Simulation summary

gaseous ZrH3(SH)⁺, doublet, rearranged, cation of: trihydrido(sulfanyl)zirconium | ωB97X-D3(BJ) | minimum Zr-H distance 1.798 Å | d(Zr–S) 2.336 Å